1. bare Cu2O(111), ordered monolayer of the phosphonic acid C4H11O3P (R-PO(OH)2 → RPO3H* + H*, R = butyl, H* on a surface anion): BEEF-vdW on rev-vdW-DF2 geometries (remark: not checked against measurements; a non-stoichiometric surface may be more stable; a small difference, which magnifies errors; at one density or more, not every molecule is bonded to the surface; at one density or more, protons moved, so the layer isn't quite the equation's product; at one density or more, includes a rearrangement of the surface) differential reaction energy per molecule from 3.23 to 4.84 molecules/nm² (negative = favorable) -0.7 eV
2. pristine Ir(111), surface Ir atom (bonded to 9 Ir, and to Ti of the adsorbate; 0.1 Å above the adsorbate-free surface's top heavy atom) beside intact adsorbed TiBr4, adsorbed at a surface density of 0.98 × 10¹⁴ per cm²: RPBE ΔSCF on r²SCAN+rVV10 geometries (remark: its lab check passed, but had no case like this) Ir 4f7/2 binding energy (referenced to the Fermi level, calibrated to one measured line) 60.49 eV, Ir 4f7/2 CLS relative to the substrate component -0.32 eV
3. amorphous In-Zn oxide (In:Zn = 1:5), Zn atom (bonded to 4 O; 2.81 Å from the defect) at interstitial H (charge +1; as a hydroxyl; nearest metals Zn at 2.4 Å, Zn at 2.6 Å, Zn at 2.6 Å, Zn at 2.8 Å and Zn at 2.9 Å): r²SCAN (remark: such values missed their lab check; a learned potential made the glass; includes a lasting rearrangement of the glass) ⁶⁷Zn quadrupole coupling constant (C_Q) 21.1 MHz, η (EFG) 0.60
4. Ge, carbon-antimony pair (C_Ge–Sb_Ge), at the measured lattice, charge +1, C3v symmetry, local vibrational mode: the highest of 2, 2-fold degenerate: RPBE harmonic vibrational frequency (64-site supercell, single k-point) 529 cm^-1